Calculations on TlPbBr3 (thallium lead bromide) (Pm-3m) with revPBE+D3(BJ) yield a stiffness matrix element C44 of 3.21 GPa and a Poisson's ratio (Hill) of 0.332.